Computed values

According to PBEsol, TaIrRhIn in I-4m2 has a lowest q = 0 optical phonon frequency ν_opt (minus sign if imaginary) of 90.22 cm^-1, a basal-plane ρ_e-ph at 300 K of 91.42 μΩ·cm, a c-axis electron-phonon resistivity at 300 K of 16.24 μΩ·cm, an electron-phonon interaction constant lambda of 0.242 and a mean free path l_e of conduction electrons at 300 K of 9.396 nm.